Computed values

[r2SCAN+U] MnVF4 (P2/m): maximum magnetic moment on an individual atom = 4.26 μB, saturation magnetic polarisation Js = 0.00 T, energy advantage of parallel spin alignment over the best alternative arrangement = -13 meV per magnetic atom
[phonons alone in r2SCAN, at 300 K] Y4ZrRu2N (C2/c), spin-orbit: if heavy: resistivity due to electron-phonon scattering at 300 K = 113.46 μΩ cm, electron mean free path at 300 K = 3.2 nm
[r²SCAN] (100) CuFe4AlS8 surface (F-43m): surface formation energy = 0.30 J m⁻²
[r²SCAN] LuSc5Au6Sb8 (I-4): magnetic moment per atom = 0.00 μB/atom
[r²SCAN] Sc3B3N (C2/m), spin-orbit: if heavy: line resistivity at 8 nm linewidth and 300 K (square cross-section, r2SCAN with any spin-orbit coupling correction) = 58.9 μΩ cm
[r2SCAN+U] Ca8Cr3RhV4O24 (P-1): formation energy from the elements = -2.76 eV/atom
[GGA-PBEsol] SrRhGa2Al4 (P4/mmm): shear elastic modulus = 50 GPa, elastic modulus (E) = 126 GPa
[GGA-PBEsol] ScSiSe (P4/nmm): shear elastic modulus = 60 GPa, elastic modulus (E) = 149 GPa
[r2SCAN+rVV10] Mg3Si(BO3)2(CO3)2 (R-3): mean atomic volume = 8.6 A^3/atom
[r²SCAN] Li7B8C8 (P-3m1): mean atomic volume = 7.9 A^3/atom
[Boltzmann equation in r2SCAN] Be2B2O5 (Cmc21), temperature: 300: isotropic average of the lattice thermal conductivity at 300 K at the r2SCAN level = 60.5 W/(m·K), worst-direction phonon thermal conductivity kph at 300 K (Boltzmann transport, r2SCAN) = 32.91 W/(m·K), ratio of κL in the most conductive direction to that in the least conductive at 300 K (Boltzmann transport, r²SCAN) = 3.06, r2SCAN Boltzmann-equation mean phonon linewidth relative to frequency at 300 K = 0.50 %, Wigner coherence term as a fraction of the total lattice thermal conductivity at 300 K (r2SCAN, Boltzmann transport) = 1.00 %
[strained cells' stresses (r2SCAN+rVV10)] alpha-MgAgSb, temperature: 900, bands: hse06, carriers: holes, doping: 19: longitudinal modulus M passed to AMSET = 94 GPa
[r²SCAN] (10-1) AlSiPN4 surface (P21/m): IP = 5.51 eV
[r²SCAN] Ca2HgAs2 (Cmc21): mass density = 5.64 g/cm³, signed distance to the hull of all other phases (positive above) = 6 meV atom⁻¹, E_coh = 3.10 eV/atom
[r2SCAN+U] Na2CuAuO4 (P2/m), temperature: 300: r2SCAN+U Boltzmann-transport lattice thermal conductivity κl along the highest-κ direction at 300 K = 28.19 W/(m·K), orientation-averaged κph at 300 K with all elements monoisotopic (Boltzmann transport, r2SCAN with a Hubbard U correction) = 12.49 W/(m·K), 4-phonon to total scattering rate ratio τ_4ph⁻¹/τ_tot⁻¹ for heat-carrying modes (phonon BTE, r2SCAN+U, 300 K) = 13.9 %, phonon mean free path at 50% cumulative lattice thermal conductivity at 300 K (BTE, r2SCAN+U) = 21.2 nm, κph,a (300 K, r2SCAN+U BTE) = 3.18 W/(m·K), lattice contribution to the thermal conductivity along b at 300 K (Peierls–Boltzmann equation, r2SCAN with a Hubbard U correction) = 28.19 W/(m·K)
[r²SCAN] AlHf6N4 (P63/mmc): shear elastic modulus = 147 GPa, elastic modulus (E) = 357 GPa